Cs2SiH6 [#225], +2% axial strain in the [001] direction | PBEsol | conduction-band effective mass 0.42 m0
C5H5NO [#92], at 2 gigapascals | rVV10 (remark: doubtful) | conduction-band effective mass 2.65 m0
Zn2In3AlO8 [R-3m] | LDA | conduction-band effective mass 0.21 m0
C4H9PO4S [Pc] | r2SCAN+D3(BJ) | conduction-band effective mass 3.08 m0
KAlTe2 [#84], ε_biax = +3% in the (001) plane | SOGGA | conduction-band effective mass 0.72 m0
Cs2InBiBr6 [#225], +2% biaxial (001) strain at constant perpendicular cell length | HSE06 | conduction-band effective mass 0.23 m0
ZrN2O6F2 [#164] | r2SCAN+D3(BJ) | conduction-band effective mass 0.85 m0
CaPb4S5 [#87] | TM | conduction-band effective mass 0.26 m0